{"compound": "Pt3Pd2In", "space_group": "Fddd", "system": "at 2.5 GPa", "method": "r²SCAN", "distance from indium to the furthest atom in its first coordination sphere [Å]": 2.846, "volume change [%]": -1.154}